Computed values

DFT (r2SCAN) predicts that neutral Si on the Ni site in CoNiCuSi (#216) (32-atom cell) has a density of states within about 0.4 eV of the Fermi level of 0.416 states/eV per atom, a spin polarisation near the Fermi level of -16.03 %, a net spin moment of the cell of 9.834 μB and a largest spin moment on one atom of 1.280 μB.
hybrid DFT (HSE06) gives a Mg-for-Zn substitution (site 1 of 2) in SrZn$_3$ (#59) (16.7% Mg) a density of states within about 0.4 eV of the Fermi level of 0.438 states/eV per atom.
DFT (r2SCAN) predicts that a neutral Sr vacancy (site 2 of 5) in Sr11Ca (P4/mmm) (24-atom cell, Sr-rich) has a defect formation energy of 1.18 eV.
DFT (r2SCAN) predicts that neutral Ag on the Zn site (14-fold site) in Rh$_2$AgZn$_3$ (#65) (24-atom cell) has a density of states within about 0.4 eV of the Fermi level of 0.232 states/eV per atom.